{"compound": "tetragonal TiNb2Mo3", "space_group": "P4/mmm", "method": "optB88-vdW", "density of states within about 0.4 eV of the Fermi energy [states/eV per atom]": 1.044}
{"compound": "BaCa3Pd", "system": "(10-10) film, about 14 Å thick (on the ordered crystal's own axes), with Eu for the outermost Ba", "method": "HSE06 hybrid DFT", "calculated band-gap energy [eV]": 0.0}
{"compound": "orthorhombic strontium selenite (SrSeO3)", "space_group": "Pnma", "system": "Sb on the Se site, doped with 25% antimony", "method": "sX-LDA", "calculated energy gap between occupied and unoccupied states [eV]": 0.000}
{"compound": "tetragonal Pd6CuBi", "space_group": "P4/mmm", "system": "Sb on the Bi site, on 1 of 4 sublattice sites", "method": "HSE06 hybrid DFT", "remark": "doubtful: it includes the strain energy of another functional's geometry", "energy of substitution [eV]": -0.6}
{"compound": "monoclinic NaAlSe2(010) slab", "space_group": "C2/c", "system": "slab thickness = 4.4 Å", "method": "GGA-PBEsol", "surface energy per unit area [J/m2]": 0.1}
{"compound": "tetragonal WPt2Ni(100) slab", "space_group": "I4/mmm", "system": "slab thickness = 3.8 Å", "method": "HSE06 hybrid DFT", "vacuum work function [eV]": 5.6}
{"compound": "orthorhombic Ga2AlP3", "space_group": "C222", "method": "GGA-PBEsol", "electron effective mass [m_0]": 0.37}
{"compound": "211 MAX phase vanadium aluminium carbide", "system": "Pd on the Al site, on 1 of 8 sublattice sites", "method": "r2SCAN meta-GGA", "length of lattice vector a [Å]": 2.885, "c lattice constant [Å]": 13.18, "doped-site bond distance d_avg, averaged over the 12 nearest neighbours [Å]": 2.826, "change in cell volume per atom [%]": 0.535}